Calculated properties

| formula | symmetry | system | method | remark | result |
|---|---|---|---|---|---|
| monoclinic ZrO2 | P21/c | Cl on O's site next to Sr on Zr's site, charge -1, on the O site with 3 Zr at 2.05 to 2.16 Å, atom: Zr with 6 O at 2.04 to 2.22 Å and 1 Cl at 2.48 Å, 2.5 Å from the defect | HSE06 ΔSCF on r2SCAN geometries | such values missed their lab check, which had only other elements | core-level Zr 3d binding-energy shift (relative to the perfect crystal) -0.24 eV |
| orthorhombic Hf0.5Zr0.5O2(100) on amorphous SiO2 | - | Zr atom (bonded to 6 O at 2.07 to 2.33 Å; 2.1 Å from the defect's centre; 4.0 Å into the orthorhombic Hf0.5Zr0.5O2 from the interface) at an O vacancy (charge 0; 4.5 Å into the orthorhombic Hf0.5Zr0.5O2 from the interface) in a stack | r2SCAN ΔSCF on HSE06 geometries | atoms' shifts narrowly missed their lab check; one small model of the interface; the alloy is an ordered stand-in | core-level Zr 3d binding-energy shift (relative to the mean line inside the orthorhombic Hf0.5Zr0.5O2 without the defect) -0.99 eV |